Formula  Symmetry  Case  Method  Result
TiMn6Sn4As2  P6/mmm  -  DFT (r2SCAN)  largest atomic moment 3.60 μB; magnetisation 0.00 T; size of the spin polarisation at Fermi level 0.0 %; lead of parallel spins over the best other order -29.2 meV per magnetic atom
BC$_4$N  P3m1  -  hybrid DFT (HSE06)  calculated band gap 4.18 eV
MnV$_3$O$_{12}$H$_{12}$  P1  element: V  PBEsol+U+V  mean U by linear response 6.08 eV; mean V to the ligands by linear response 0.95 eV; d share of the valence-band top by PBEsol+U+V 34 %
Ce2Mn2Cu15  R-3m  -  DFT-PBE  formation energy -0.04 eV/atom
Cr$_2$BiGdO$_6$  Pmc2$_1$  -  DFT (r2SCAN)  shear modulus 94 GPa; Young's modulus 243 GPa
VNbF$_6$  I4/mmm  -  r²SCAN+U+rVV10  calculated band gap 0.60 eV
Tl$_2$Au$_3$NaAs$_2$  R3m  -  r²SCAN+rVV10  formation energy -0.16 eV/atom
Ce2Co3Al  R-3m  -  DFT-PBE  magnetic moment 0.00 μB/atom
SnP2Se3S3  R3  -  rev-vdW-DF2  magnetic moment 0.00 μB/atom
Ir$_3$ScH  Pm$\bar{3}$m  -  DFT (r2SCAN)  shear modulus 146 GPa; Young's modulus 370 GPa
cadmium diarsenide (CdAs$_2$)  Pna2$_1$  gap: HSE06, wavelength: 589, thickness: 500  r²SCAN+rVV10  calculated Kane energy of the transition across the least direct gap 1.80 eV
AlB$_4$O$_6$N  F$\bar{4}$3m  -  DFT-PBE  volume 7.7 Å³/atom